First-principles data

LuInOSe₂ (space group #129) was studied in GGA-PBEsol, where its shear modulus (Hill average) equals 32.02 GPa, its Young's modulus (Hill average) equals 84.80 GPa, its elastic constant C11 equals 139.4 GPa, its elastic constant C12 equals 52.92 GPa and its elastic constant C13 equals 57.96 GPa.

Na₂LaSbTe₄ (space group #10) was studied in PET-OMat-S (machine-learned potential), where its shear modulus (Hill average) equals 14.83 GPa, its Young's modulus (Hill average) equals 37.54 GPa, its Poisson's ratio (Hill average) equals 0.266, its longitudinal speed of sound in a polycrystal equals 3.047 km/s, its transverse speed of sound in a polycrystal equals 1.722 km/s and its elastic Debye temperature equals 176.2 K.

Within PET-MAD-S 1.6 (machine-learned potential), CsRbNa₂BrCl₃ (space group #8) is found to have a shear modulus (Hill average) of 8.83 GPa, a Young's modulus (Hill average) of 22.72 GPa, a Poisson's ratio (Hill average) of 0.286, a longitudinal speed of sound in a polycrystal of 3.176 km/s, a transverse speed of sound in a polycrystal of 1.738 km/s and an elastic Debye temperature of 181.8 K.

Within MACE-MPA-0 (machine-learned potential), CaIrGe₂ (space group #166) is found to have a shear modulus (Hill average) of 18.81 GPa, a Young's modulus (Hill average) of 51.92 GPa, an elastic constant C11 of 146.9 GPa, an elastic constant C12 of 84.85 GPa, an elastic constant C13 of 42.03 GPa and an elastic constant C33 of 76.71 GPa.

Sr₂SCl₂ (space group #166) was studied in PET-OMAD-S+D3(BJ) (machine-learned potential), where its shear modulus (Hill average) equals 14.79 GPa, its Young's modulus (Hill average) equals 37.81 GPa, its elastic constant C11 equals 65.33 GPa, its elastic constant C12 equals 20.41 GPa, its elastic constant C13 equals 19.09 GPa and its elastic constant C33 equals 29.00 GPa.

Within PET-MAD-S 1.6 (machine-learned potential), BaCaZn (space group #123) is found to have a shear modulus (Hill average) of 13.61 GPa, a Young's modulus (Hill average) of 32.99 GPa, an elastic constant C11 of 37.98 GPa, an elastic constant C12 of 7.37 GPa, an elastic constant C13 of 12.25 GPa and an elastic constant C33 of 31.91 GPa.

Y₂AuPd (space group #225) was studied in PET-MAD-S 1.6 (machine-learned potential), where its shear modulus (Hill average) equals 29.90 GPa, its Young's modulus (Hill average) equals 80.00 GPa, its elastic constant C11 equals 122.4 GPa, its elastic constant C12 equals 62.10 GPa, its elastic constant C44 equals 29.73 GPa and its Poisson's ratio (Hill average) equals 0.338.

Ta₄CN₃ (space group #10) was studied in MACE-MPA-0 (machine-learned potential), where its shear modulus (Hill average) equals 161.6 GPa, its Young's modulus (Hill average) equals 414.8 GPa, its Poisson's ratio (Hill average) equals 0.283, its longitudinal speed of sound in a polycrystal equals 5.989 km/s, its transverse speed of sound in a polycrystal equals 3.293 km/s and its elastic Debye temperature equals 493.9 K.

Within PET-MAD-S 1.6 (machine-learned potential), LiTl₄Br₃I₂ (space group #12) is found to have a shear modulus (Hill average) of 6.32 GPa, a Young's modulus (Hill average) of 16.31 GPa, a Poisson's ratio (Hill average) of 0.290, a longitudinal speed of sound in a polycrystal of 1.893 km/s, a transverse speed of sound in a polycrystal of 1.030 km/s and an elastic Debye temperature of 102.9 K.

Ag3AuTeSe (space group R3) was studied in GGA-PBEsol, where its shear modulus (Hill average) equals 11.97 GPa, its Young's modulus (Hill average) equals 33.64 GPa, its elastic constant C11 equals 66.20 GPa, its elastic constant C12 equals 48.62 GPa and its elastic constant C13 equals 41.13 GPa.

Within GGA-PBEsol, Zn₂PbO₄ (space group #227) is found to have a shear modulus (Hill average) of 37.36 GPa, a Young's modulus (Hill average) of 103.5 GPa, an elastic constant C11 of 171.6 GPa, an elastic constant C12 of 140.1 GPa, an elastic constant C44 of 65.66 GPa and a Poisson's ratio (Hill average) of 0.385.

K₃CdH₅ (space group #140) was studied in MACE-MPA-0 (machine-learned potential), where its shear modulus (Hill average) equals 11.40 GPa, its Young's modulus (Hill average) equals 29.42 GPa, its elastic constant C11 equals 36.54 GPa, its elastic constant C12 equals 15.35 GPa, its elastic constant C13 equals 18.06 GPa and its elastic constant C33 equals 33.87 GPa.

Sr₂RuAlO₆ (space group #225) was studied in MACE-MPA-0 (machine-learned potential) (remark: not the ground state), where its shear modulus (Hill average) equals 82.09 GPa, its Young's modulus (Hill average) equals 209.8 GPa, its elastic constant C11 equals 250.1 GPa, its elastic constant C12 equals 110.8 GPa, its elastic constant C44 equals 91.60 GPa and its Poisson's ratio (Hill average) equals 0.278.

WMoRhRu (space group #47) was studied in MACE-MPA-0 (machine-learned potential), where its shear modulus (Hill average) equals 145.5 GPa, its Young's modulus (Hill average) equals 375.7 GPa, its Poisson's ratio (Hill average) equals 0.291, its longitudinal speed of sound in a polycrystal equals 6.062 km/s, its transverse speed of sound in a polycrystal equals 3.291 km/s and its elastic Debye temperature equals 443.8 K.

CdIn₄P₄Se (space group #160) was studied in MACE-MPA-0 (machine-learned potential), where its shear modulus (Hill average) equals 23.68 GPa, its Young's modulus (Hill average) equals 62.93 GPa, its elastic constant C11 equals 100.3 GPa, its elastic constant C12 equals 44.05 GPa, its elastic constant C13 equals 38.08 GPa and its elastic constant C33 equals 110.0 GPa.

AgCuHgSnSe₄ (space group #82) was studied in GGA-PBEsol, where its shear modulus (Hill average) equals 16.84 GPa, its Young's modulus (Hill average) equals 46.08 GPa, its elastic constant C11 equals 72.52 GPa, its elastic constant C12 equals 52.23 GPa, its elastic constant C13 equals 51.32 GPa and its elastic constant C33 equals 68.13 GPa.

Within PET-MAD-S 1.6 (machine-learned potential), Ba₂AgP (space group #166) is found to have a shear modulus (Hill average) of 13.14 GPa, a Young's modulus (Hill average) of 33.17 GPa, an elastic constant C11 of 46.16 GPa, an elastic constant C12 of 14.73 GPa, an elastic constant C13 of 16.09 GPa and an elastic constant C33 of 28.13 GPa.

Within PET-MAD-S 1.6 (machine-learned potential), HfRh₄Zn₂Ga (space group #123) is found to have a shear modulus (Hill average) of 80.16 GPa, a Young's modulus (Hill average) of 209.2 GPa, an elastic constant C11 of 283.1 GPa, an elastic constant C12 of 98.68 GPa, an elastic constant C13 of 146.9 GPa and an elastic constant C33 of 261.7 GPa.

Within PET-MAD-S 1.6 (machine-learned potential), Ga₂AlN₂As (space group #156) is found to have a shear modulus (Hill average) of 56.77 GPa, a Young's modulus (Hill average) of 148.3 GPa, an elastic constant C11 of 192.4 GPa, an elastic constant C12 of 81.38 GPa, an elastic constant C13 of 85.54 GPa and an elastic constant C33 of 270.6 GPa.

ordered Si₁.₅Ge₁.₅N₄ (space group #9) was studied in PET-OMAD-S (machine-learned potential), where its shear modulus (Hill average) equals 103.5 GPa, its Young's modulus (Hill average) equals 263.7 GPa, its highest zone-centre vibration of the computed cell equals 971.0 cm⁻¹, its energy of mixing from Si3N4 and Ge3N4 in the P31c structure equals 0.421 meV/atom, its Poisson's ratio (Hill average) equals 0.273 and its Vickers hardness (empirical estimate) equals 15.63 GPa.

AlGa₃SbAs₃ (space group #6) was studied in GGA-PBEsol, where its shear modulus (Hill average) equals 37.69 GPa, its Young's modulus (Hill average) equals 94.70 GPa, its Poisson's ratio (Hill average) equals 0.256, its Vickers hardness (empirical estimate) equals 5.691 GPa and its longitudinal speed of sound in a polycrystal equals 4.786 km/s.

Within PET-OMAD-S (machine-learned potential), In₂SnSe (space group #122) is found to have a shear modulus (Hill average) of 13.20 GPa, a Young's modulus (Hill average) of 35.62 GPa, an elastic constant C11 of 49.50 GPa, an elastic constant C12 of 35.21 GPa, an elastic constant C13 of 33.09 GPa and an elastic constant C33 of 51.27 GPa.

BaPbSe₂ (space group #194) was studied in MACE-MPA-0 (machine-learned potential), where its shear modulus (Hill average) equals 21.84 GPa, its Young's modulus (Hill average) equals 55.55 GPa, its elastic constant C11 equals 65.45 GPa, its elastic constant C12 equals 27.97 GPa, its elastic constant C13 equals 27.61 GPa and its elastic constant C33 equals 67.79 GPa.

K₂Al₂SeS₃ (space group #1) was studied in GGA-PBEsol, where its shear modulus (Hill average) equals 6.51 GPa, its Young's modulus (Hill average) equals 17.23 GPa, its highest zone-centre vibration of the computed cell equals 517.3 cm⁻¹, its energy of mixing from KAlS2 and KAlSe2 in the C2 structure equals -1.686 meV/atom, its Poisson's ratio (Hill average) equals 0.324 and its longitudinal speed of sound in a polycrystal equals 3.467 km/s.